IrCoNiSi6 [I4mm] (under biaxial strain of +3% in the (001) plane, other dimensions fixed) was studied in r2SCAN, where its N(E) within ~0.2 eV of E_F equals 0.285 states/eV per atom.

Within MACE-MPA-0 (machine-learned potential), Ti3Pt3GeSi2 [P-6] is found to have a VRH shear modulus G of 67.14 GPa, a polycrystalline Young's modulus (Hill) of 177.1 GPa, an elastic tensor component C11 of 239.8 GPa, an elastic tensor component C12 of 104.3 GPa, an elastic tensor component C13 of 142.2 GPa and an elastic tensor component C33 of 212.9 GPa.